* monoclinic Na$_2$ZnHfO$_4$ [C2/m, No. 12], +1.2% shear strain between [010] and [100]: r2SCAN (remark: without LO-TO splitting) highest zone-center phonon 620 cm-1
* CoPd [P3m1], no spin: WC (remark: doubtful: it includes the strain energy of another functional's geometry) energy relative to the ferromagnetic start 318.8 meV per Co atom
* δ-TiN, +1% uniaxial strain along [110]: GFN1-xTB (tight binding) energy relative to the unstrained cell 0.821 meV/atom, uniaxial stress, positive in tension 2.610 GPa
* L12 Ag$_3$Au [Pm-3m, No. 221]: PBEsol density of states within about 0.2 eV of the Fermi level 0.307 states/eV per atom, mean Fermi velocity 10.72 10⁵ m/s, shear modulus (Hill average) 35.86 GPa, Young's modulus (Hill average) 98.65 GPa, elastic constant C11 159.0 GPa, elastic constant C12 118.5 GPa